Calculations on a C atom (in C2H3O2; bonded to 2 O and C) of the adsorbed product of the step OH* + AcOH → OAc* + H2O on hydroxylated hexagonal La2O3(0001), with 10.0 OH per nm² (coverage 0.83 per nm²) with r2SCAN on r2SCAN+rVV10 geometries (remark: one of several forms of this termination; the surface is metastable, as it has a lower form; the product may have lower forms; a little less sure, as it converged slowly) yield a Q_Bader of C (final state, incl. core-hole charge) of 0.44 e and a Bader electrons gained by the adsorbate upon core-hole creation (overestimates the charge transfer) of 0.22.
Calculations on a shorted capacitor of polar (Pca21) Hf0.5Zr0.5O2 (111) between Pt(111) electrodes (6 cation planes thick, ordered alloy, fcc Pt strained to fit the film, abrupt single-domain model, polarization counted from cubic fluorite, with La in place of all the outermost cations and 1/2 O removed for each outermost cation at its top interface, polarized away from the top interface) with LDA on r2SCAN+rVV10 geometries (remark: not checked against measurements) yield a through-thickness electric field in the film (positive along P, negative against it) of -6.4 MV/cm.
Calculations on Ru(Me-amd)2(CO)2 adsorbed on Ru(0001) precovered with 15.7 Zn per nm² (1.59 nm² cell, Me-amd: N,N'-dimethylacetamidinate) with RPBE//rev-vdW-DF2 (remark: the same calculation in rev-vdW-DF2 missed its lab check on clean surfaces) yield an adsorption energy E_ads (negative = bound) of 0.36 eV.
Calculations on H at the Σ27 (115)[1-10] symmetric tilt grain boundary in fcc Cu (interstitial, 1.0 solute atoms per nm²) with PBEsol + Landauer transport (remark: the same calculation in r2SCAN missed its lab check on pure metals' clean boundaries; may depend on the cell's size; may not be converged; the boundary changed form in its last relaxation) yield an impurity-induced excess boundary resistance (resistance × area) of 0.022 fΩ m², a resistance-area product of 0.144 fΩ m², a 1 − T̄ (T̄ = mean electron transmission probability) of 14.0 % and a Landauer G/A of 0.9741 ×10¹⁵ S/m².
Calculations on HfCp(NMe2)3 adsorbed on hydroxylated monoclinic HfO2(001), with 7.6 bridging OH per nm² (coverage 0.95 per nm², intact) with r2SCAN+rVV10 (remark: not checked against measurements; partly dissociated, with a bond stretched by over 18%; at best metastable, as a reacted form is lower in r2SCAN+rVV10) yield an adsorption energy (negative if bound) of -1.40 eV.
With LAK on r2SCAN geometries, we obtain for an O atom (bonded to 4 In; 2.30 Å from the defect) at an O vacancy (charge +2; the missing O was bonded to 3 In; nearest metals In at 2.3 Å, In at 2.5 Å, In at 3.0 Å, In at 3.6 Å and In at 3.7 Å) in amorphous In-Zn oxide (In:Zn = 5:1) (remark: such values missed their lab check; a learned potential made the glass; includes a lasting rearrangement of the glass) a ¹⁷O QCC (C_Q) of 3.62 MHz.
Calculations on the reaction Al(CH3)3* → Al(CH3)2* + CH3* on Al/Ni-terminated NiAl(110) precovered with 2.1 PF3 per nm² (0.94 nm² cell) with harmonic transition-state theory on rev-vdW-DF2 (remark: this method missed its lab check on clean surfaces' barriers; may be too fast, as any rise to the separated fragments isn't counted) yield a decadic logarithm of the forward rate coefficient in s⁻¹ at 200 °C of 11.0, a decadic logarithm of the forward rate coefficient in s⁻¹ at 300 °C of 11.3, a decadic logarithm of the forward rate coefficient in s⁻¹ at 400 °C of 11.4 and a log10 of the reactive uptake coefficient at 300 °C, excluding site blocking by the layer of -0.3.
Calculations on the etch step F2(g) → F (on a further Ge) + F (on the site's own Ge), with none of the surface's bonds parted, though Ge-Ge is stretched to 3.0 Å (the first reaction of F2 near the Ge-Ge back bond of (*Ge)2GeF2; once the site has reacted with 1 HF) on Ge(100)-(2×1), with one H on each dimer atom (1.28 nm² cell) with HSE06-D3(BJ)//r2SCAN+rVV10 (remark: not checked against measurements; its electronic state is in doubt) yield an E_rxn (product minus isolated reactants) of -3.79 eV.
With r2SCAN on HSE06 geometries, we obtain for Mg on Al's site next to N on O's site in alpha-Al2O3 (R-3c) (charge -1, spin 1/2, about C1 symmetry, nucleus: Al with 1 N at 1.88 Å and 5 O at 1.88 to 1.97 Å, 1.88 Å from the atom with the most spin) (remark: the isotropic part lacks core polarization) an isotropic hyperfine parameter a for ²⁷Al of -28.7 MHz and a ²⁷Al anisotropic hyperfine constant b (A∥ = a + 2b) of 1.26 MHz.
With binary-encounter-Bethe (BEB) theory on Hartree-Fock orbitals with an ωB97M-V threshold, we obtain for gaseous Ni(CO)2(SMe2) (name: dicarbonyl(dimethyl sulfide)nickel) (remark: not checked against measurements; its ionization threshold is unsure) a total electron-impact ionization cross section at 8 eV of 0.0577 Å², a total electron-impact ionization cross section at 10 eV of 0.361 Å², a total electron-impact ionization cross section at 12 eV of 0.843 Å² and a total electron-impact ionization cross section at 15 eV of 1.77 Å².
With r2SCAN with semicore states, we obtain for a Ga atom (bonded to 4 O at 1.83 to 1.87 Å) (the lower in coupling of 2 such) in amorphous Ga-Zn-O with Ga:Zn = 1:1 (defect-free, quenched sample 7) (remark: such values missed their lab check; a learned potential made the glass) a ⁷¹Ga C_Q of 15.9 MHz.
Calculations on a Zn atom (bonded to 4 O; 2.47 Å from the defect) at interstitial H (charge -1; as H on metal; nearest metals Zn at 1.6 Å, In at 1.9 Å, Zn at 2.5 Å, Ga at 3.5 Å and Ga at 3.5 Å) in amorphous form of InGaZnO4 with HSE06 on r2SCAN geometries (remark: such values missed their lab check; a learned potential made the glass; usually not the lowest form at this charge) yield a ⁶⁷Zn C_Q of 22.1 MHz.
With r2SCAN + T-matrix and Boltzmann transport, we obtain for a gallium dopant on a carbon site (Ga_{C}) in 4H-carborundum (4H polytype, hexagonal (h) C site, neutral, 1 unpaired electron, 1e20 defects/cm³) (remark: this method missed its lab check; leaves out scattering by the defect's spin or reorientation; rough, as its electronic state depends on the k-points) an average phonon-defect scattering rate at 2 THz due to force-constant changes only of 1.7 ns⁻¹, an average phonon-defect scattering rate at 3 THz due to force-constant changes only of 11 ns⁻¹, an average phonon-defect scattering rate at 4 THz due to force-constant changes only of 52 ns⁻¹, an average phonon-defect scattering rate at 6 THz due to force-constant changes only of 180 ns⁻¹, an average phonon-defect scattering rate at 8 THz due to force-constant changes only of 250 ns⁻¹ and an average phonon-defect scattering rate at 12 THz due to force-constant changes only of 120 ns⁻¹.
With HISS, we obtain for an Mg atom on the Ga site of a Ga dangling bond backed by three N, near the interface of Si3N4 on the polar faces of Al0.25Ga0.75N (0.6 Å into the Al0.25Ga0.75N from interface 1, the metal face, (0001), of Al0.25Ga0.75N against Si3N4) (remark: one site in one model; the defect moves or rebonds away from this site; the same calculation in HSE06 missed its lab check) an E(0/-2) − EV, with EV of Al0.25Ga0.75N of 3.88 eV.
Calculations on hydrogen interstitial at the Ga-core 90-degree Shockley partial in gallium(III) antimonide (F-43m) (Burgers vector 1/6⟨112⟩, line along ⟨110⟩, glide plane (111), core structure: glide set, with the double-period reconstruction, one defect per 17.3 Å of line) with HSE06 on r2SCAN geometries (remark: the same calculation in r2SCAN missed its lab check in Si; includes the potential of a charged line, which depends on the cell; an electronic state is unsure) yield a defect–dislocation interaction energy at defect charge q = +1, with attraction counted as positive of 1.31 eV.
Calculations on Sc-doped Σ5 (210)[001] symmetric tilt grain boundary of bcc Mo (one solute atom per 0.89 nm²) with DFT (PBEsol) (remark: the same calculation in r2SCAN missed its lab check) yield an energy change on moving the solute from a substitutional site in bulk Mo to the most stable segregation site of -0.46 eV.